ordered Mg0.5Cd0.5Te in No. 6; r²SCAN+rVV10 and r²SCAN (remark: signs depend on the cell's orientation); piezoelectric strain coefficient (d11) -1.8 pC/N; piezoelectric strain coefficient (d12) 1.1 pC/N; piezoelectric strain coefficient (d13) 1.6 pC/N; piezoelectric strain coefficient (d15) -0.8 pC/N; piezoelectric strain coefficient (d24) -4.1 pC/N; piezoelectric strain coefficient (d26) 0.7 pC/N
CsAuSe3 in C2/c, electrons; HSE06 with spin–orbit coupling; Seebeck coefficient at 300 K (doping 1e+18 per cm³) -376 μV/K; Seebeck coefficient at 300 K (doping 1e+19 per cm³) -190 μV/K; Seebeck coefficient at 300 K (doping 1e+20 per cm³) -74 μV/K; Seebeck coefficient at 300 K (doping 1e+21 per cm³) -47 μV/K
V2WO8 in No. 8, electrons as charge carriers; HSE06 with spin–orbit coupling; Seebeck coefficient at 600 K (doping 1e+18 per cm³) -702 μV/K; Seebeck coefficient at 600 K (doping 1e+19 per cm³) -504 μV/K; Seebeck coefficient at 600 K (doping 1e+20 per cm³) -307 μV/K; Seebeck coefficient at 600 K (doping 1e+21 per cm³) -117 μV/K
HgBeTe2 in No. 122; r²SCAN+rVV10; energy above hull 13 meV/atom; cohesive energy 2.71 eV/atom; density 6.97 g/cm³; formation energy with spin-orbit coupling -0.302 eV/atom
BaLa2CoS5 in No. 140, 300 K; r2SCAN; lattice thermal conductivity (a) 1.5 W/(m K); lattice thermal conductivity (b) 1.5 W/(m K); lattice thermal conductivity (c) 1.5 W/(m K)
BaSi7N10 in No. 7, holes; r²SCAN with spin–orbit coupling; Seebeck coefficient at 600 K (doping 1e+18 per cm³) 733 μV/K; Seebeck coefficient at 600 K (doping 1e+19 per cm³) 535 μV/K; Seebeck coefficient at 600 K (doping 1e+20 per cm³) 337 μV/K; Seebeck coefficient at 600 K (doping 1e+21 per cm³) 143 μV/K
AgNiF3 in No. 63, 300 K; r²SCAN+U; frequency below which heat is carried (50%) 71 cm-1; frequency below which heat is carried (90%) 288 cm-1
PrPS in No. 62; r2SCAN; mean on site force constant (Pr) 135 N/m; mean on site force constant (P) 148 N/m; mean on site force constant (S) 111 N/m
CaFe3O(PO4)3 in No. 11; r²SCAN+U; nearest neighbours (P–O) 1.52 Å; nearest neighbours (Fe–O) 1.87 Å; nearest neighbours (Ca–O) 2.39 Å
Ag2SnTe2Se in Cmc21; r²SCAN+rVV10 (remark: without LO-TO splitting); highest zone-center phonon 200 cm-1
ScTe in No. 194, 600 K; r2SCAN (remark: metallic, and in good metals electrons carry most of the heat; by r2SCAN, their part is 9 W/(m K) at 300 K; the lattice part leaves out scattering by electrons, so may be too high); lattice thermal conductivity 2.5 W/(m K); isotopically pure lattice thermal conductivity 2.5 W/(m K); lattice thermal conductivity in 100 nm grains 1.9 W/(m K); lattice thermal diffusivity 1.5 mm²/s; isochoric heat capacity 1.61 MJ/(m³ K); heat capacity weighted anharmonic linewidth percent of frequency 5.4
Tb3ReO7 in Amm2; r²SCAN and HSE06 (remark: signs depend on the cell's orientation); piezoelectric stress coefficient (e15) 0.15 C/m²; piezoelectric stress coefficient (e24) -0.75 C/m²; piezoelectric stress coefficient (e31) 0.16 C/m²; piezoelectric stress coefficient (e32) -0.52 C/m²; piezoelectric stress coefficient (e33) -1.73 C/m²